## monoclinic Sr5MgO6 (C2/m), +3% equibiaxial strain in (100), other strain components zero
HSE06 results
computed lowest direct bandgap: 4.596 eV

## tetragonal BaEu3Zn2 (P4mm)
GGA-PBEsol results
transverse sound velocity vt of the polycrystalline aggregate: 1.555 km/s
Debye temperature (elastic): 162.5 K

## tetragonal RbCl2F (P4/mmm), under uniaxial strain of +0.5% in the [100] direction
PET-MAD-S 1.6 (machine-learned potential) results
remark: without LO-TO splitting
top zone-centre optical mode: 470 cm^-1

## tetragonal NaLiSrSiO4 (I-4), biaxially strained by -2% in the (001) plane
r2SCAN+D4 results
static relative permittivity: 9

## monoclinic Sc3GaSe4Te2 (C2)
BEEF-vdW results
remark: doubtful: the cell and its end members may not have kept one structure
energy of mixing ΔE_mix (reference states: Sc2Se2Te and Ga2Se2Te, both in space group Immm): 45.30 meV atom⁻¹

## BaMgBiBr (R-3m)
GGA-PBEsol results
elastic constant C13: 22.03 GPa
elastic constant C33: 38.29 GPa
elastic constant C44: 21.03 GPa
VRH Poisson's ratio: 0.279
speed of sound (longitudinal, polycrystalline): 3.086 km/s
transverse sound velocity vt of the polycrystalline aggregate: 1.708 km/s

## Sn2Si2CGe3 (Amm2), at 2 GPa
GGA-PBEsol results
V/N: 21 A^3/atom

## monoclinic Pd2InF8 (C2/m), under uniaxial strain of +1% in the [010] direction, other dimensions fixed
r²SCAN results
nearest-neighbor distance averaged over all atoms: 1.973 angstrom
shortest center-to-vertex distance in the In coordination polyhedron: 2.065 angstrom
longest In–neighbour distance in the first coordination sphere: 2.094 angstrom

## orthorhombic PbSi4C (Imm2), under uniaxial strain of -1.2% in the [010] direction
HSE06 results
lowest zone-center optical phonon frequency (negative if imaginary): 62.94 cm^-1

## MnP-type palladium monosilicide (Pnma), biaxially strained by -3.6% in the (100) plane
GGA-PBEsol results
lowest zone-center optical phonon frequency (negative if imaginary): 97.82 cm^-1

## monoclinic CsKAs2O4 (C2)
GGA-PBEsol results
bulk modulus B: 23 GPa

## tetragonal YCoAl5 (P4/mmm)
MACE-MPA-0 (machine-learned potential) results
formation enthalpy: -0.5 eV per atom

## BaScO2F (P4/mmm)
GGA-PBEsol results
lowest zone-center optical phonon frequency (negative if imaginary): -31.58 cm^-1

## trigonal NbMoS3Se (P3m1)
LDA results
DOS within ~0.2 eV of EF: 0.457 states/eV per atom

## rhombohedral InGaZnO4 (IGZO) (R3m), biaxially strained by -1% in the (10-10) plane
PBEsol on HSE06 bands + SOC results
directionally averaged electron mobility at room temperature: 322.3 cm²/Vs
average electron mobility in the strained plane at room temperature: 310.8 cm²/Vs
out-of-plane component of the electron mobility μn under in-plane strain (300 K): 345.5 cm²/Vs
observed: InGaZnO4 (amorphous): electron mobility = 20.8 cm²/(V s) (7.7e+19 carriers per cm³, 298 K, Hall mobility, n-type, nominal target composition, film Zn content differs, van der Pauw)

## CsSnH (P21/m)
PBEsol+SOC results
transverse sound velocity vt of the polycrystalline aggregate: 1.163 km/s
Debye temperature (elastic): 121.3 K